Calculated properties

We ran PBE on TiPbO2S (P4mm) and found that its lowest Γ-point phonon frequency excluding acoustic modes (imaginary reported as negative) is 90.80 cm-1 and its mean clamped-ion dielectric constant is 8.516.

When ordered Zr0.5Ti0.5SSe (P3m1) is calculated with optB88-vdW, the lowest Γ-point phonon frequency excluding acoustic modes (imaginary reported as negative) is -48.81 cm-1.

When ZnHgCdTe3 (P3m1) is calculated with r2SCAN, the lowest Γ-point phonon frequency excluding acoustic modes (imaginary reported as negative) is 22.59 cm-1.

We ran PBEsol on manganese(II) selenide (P63/mmc) (at 8 GPa) (remark: not the ground state) and found that its lowest Γ-point phonon frequency excluding acoustic modes (imaginary reported as negative) is 151.2 cm-1.

When half-Heusler BiCuMg (+2.25% biaxial strain in the (110) plane, other dimensions held) is calculated with PBEsol, the lowest Γ-point phonon frequency excluding acoustic modes (imaginary reported as negative) is 126.2 cm-1.

We ran PBEsol on HfRe2 (P63/mmc) (+1.5% biaxial strain in the (0001) plane) and found that its lowest Γ-point phonon frequency excluding acoustic modes (imaginary reported as negative) is 69.08 cm-1.

We ran SevenNet-0+D3(BJ) (machine-learned potential) on silicon dioxide (I41/amd) (-2.4% uniaxial strain along [100], other dimensions held) and found that its lowest Γ-point phonon frequency excluding acoustic modes (imaginary reported as negative) is 304.0 cm-1.

We ran PBE+D3(BJ) on Mg2PBr (R3m) and found that its lowest Γ-point phonon frequency excluding acoustic modes (imaginary reported as negative) is 55.75 cm-1.

When ZnNaO4 (P2/m) is calculated with SevenNet-l3i5 (machine-learned potential), the lowest Γ-point phonon frequency excluding acoustic modes (imaginary reported as negative) is 97.68 cm-1.

We ran PBEsol on AlGaInP3 (P3m1) (+3% biaxial strain in the (0001) plane, other dimensions held) and found that its lowest Γ-point phonon frequency excluding acoustic modes (imaginary reported as negative) is 61.25 cm-1.

We ran Stillinger-Weber (force field) on ordered CdTe0.25S0.75 (P-43m) (+2.4% uniaxial strain along [111]) and found that its lowest Γ-point phonon frequency excluding acoustic modes (imaginary reported as negative) is 101.6 cm-1.

When Sc3HfN4 (Pm-3m) (+3% uniaxial strain along [001]) is calculated with PBE, the lowest Γ-point phonon frequency excluding acoustic modes (imaginary reported as negative) is 166.2 cm-1.

When Mg2Hg4S3Te3 (P3m1) is calculated with PET-OMat-S (machine-learned potential), the lowest Γ-point phonon frequency excluding acoustic modes (imaginary reported as negative) is 14.49 cm-1.

When NaAuTe4 (P2/c) is calculated with MACE-MPA-0 (machine-learned potential) (remark: doubtful: it relaxed to a cell whose proportions differ from the given one's by over 8%), the lowest Γ-point phonon frequency excluding acoustic modes (imaginary reported as negative) is 31.34 cm-1.

When AgCuIn4 (I422) is calculated with PET-OMat-S (machine-learned potential), the lowest Γ-point phonon frequency excluding acoustic modes (imaginary reported as negative) is 43.71 cm-1.

We ran PET-MAD-S 1.6 (machine-learned potential) on TaW2 (Fmmm) and found that its lowest Γ-point phonon frequency excluding acoustic modes (imaginary reported as negative) is 104.2 cm-1.